DFT results

* YCoIr in Imma: DFT (r2SCAN) electrons per atom (filled shells, Y 4d) 2.2, band centre from the Fermi level (filled shells, Y 4d) -2.76 eV, electrons per atom (filled shells, Co 3d) 7.7, band centre from the Fermi level (filled shells, Co 3d) -2.56 eV, electrons per atom (filled shells, Ir 5d) 8.1, band centre from the Fermi level (filled shells, Ir 5d) -2.93 eV
* La3RuPt in P21/c: DFT (r2SCAN) electrons per atom (filled shells, La 5d) 2.1, band centre from the Fermi level (filled shells, La 5d) -1.97 eV, electrons per atom (filled shells, La 4f) 0.2, band centre from the Fermi level (filled shells, La 4f) -1.83 eV, electrons per atom (filled shells, Ru 4d) 7.4, band centre from the Fermi level (filled shells, Ru 4d) -1.88 eV
* K2Zn(SO4)2·6H2O in P21/c: DFT (r2SCAN) electrons per atom (filled shells, K 3p) 6.0, band centre from the valence band top (filled shells, K 3p) -10.98 eV, electrons per atom (filled shells, Zn 3d) 10, band centre from the valence band top (filled shells, Zn 3d) -3.33 eV, electrons per atom (filled shells, H 1s) 0.4, band centre from the valence band top (filled shells, H 1s) -6.86 eV
* Zr7PS12 in R-3: DFT (r2SCAN) electrons per atom (filled shells, Zr 4d) 2.7, electrons per atom (filled shells, P 3p) 4.0, band centre from the Fermi level (filled shells, P 3p) -3.86 eV, electrons per atom (filled shells, S 3p) 4.6, band centre from the Fermi level (filled shells, S 3p) -3.42 eV